[PBEsol] Sc4HfCd (P4/mmm): min. optical phonon freq. at Γ (imag. as negative) = 56.75 1/cm, phonon-limited in-plane resistivity ρ_ab at 300 K = 60.56 μΩ·cm, phonon contribution to the c-axis resistivity at 300 K = 149.4 μΩ·cm, EPC constant λ = 0.570, mean free path of electrons at 300 K = 2.101 nm
[PBEsol] Ta2P (P-62m): K_0 = 240 GPa
[PET-MAD-S 1.6 (machine-learned potential)] BaTaNbF6 (P312): enthalpy of formation = -2.95 eV/atom
[vdW-DF2] WMoN (P4/nmm): atomic volume = 12.9 Å³/atom
[HSE06] HfCr2N (P4/nmm): theoretical electronic band gap = 0.00 eV
[HISS] Ti3NbC2N2 (P4mm): DOS within ~0.2 eV of E_F = 0.282 states/eV per atom
[PET-OMAD-S (machine-learned potential)] VAl (Cmmm) (remark: doubtful: it relaxed to a cell whose proportions differ from the given one's by over 8%): atomic volume = 13.8 Å³/atom
[r²SCAN] Cd8S6SeTe (R3m), uniaxially strained by -2% along [0001]: min. optical phonon freq. at Γ (imag. as negative) = 16.78 1/cm
[r2SCAN+rVV10] copper(III) fluoride (C2/m), biaxially strained by -2.4% in the (001) plane: total magnetic moment per atom = 0.50 Bohr magnetons per atom
[HSE06] Ga4SiGeS2 (I-4): atomic volume = 22.0 Å³/atom
[WC] LaCuIn3 (I4mm): theoretical electronic band gap = 0.00 eV
[PET-OMat-S (machine-learned potential)] TaMnFeSn (F-43m) (remark: without LO-TO splitting): highest optical phonon frequency at Γ = 268 1/cm
[HSE06] Hf4CN3 (Pmmm): DOS within ~0.2 eV of E_F = 0.239 states/eV per atom, modulus of rigidity (Hill average) = 193.8 GPa, E_VRH = 470.9 GPa, Poisson's ratio (Hill) = 0.215, polycrystalline longitudinal elastic wave velocity v_l = 6.284 km s⁻¹, polycrystalline transverse sound velocity = 3.787 km s⁻¹
[r²SCAN] Li2TlGaTe4 (I-4) (remark: without LO-TO splitting): highest optical phonon frequency at Γ = 329 1/cm
[HSE06+D3] phosphorus trichloride (P63): theoretical electronic band gap = 5.41 eV
[rVV10] LaH2I (P-3m1), under +5.4% shear between [11-20] and [0001]: min. optical phonon freq. at Γ (imag. as negative) = 31.81 1/cm